orthorhombic Ti2Hf2N4SO (space group Amm2) by HSE06 (remark: doubtful: the cell and its end members may not have kept one structure) => energy of mixing ΔE_mix (reference states: HfTiN2O and HfTiN2S, both in space group I4mm) 70.73 meV per atom